compound; symmetry; method; average volume per atom [Å3/atom]
SmOI; P4/nmm; r2SCAN+rVV10; 24.6